DFT results

| Formula | Symmetry | Method | Net moment [μB per atom] |
|---|---|---|---|
| TiNbCrMnNi | P4/nmm | r²SCAN | 0.00 |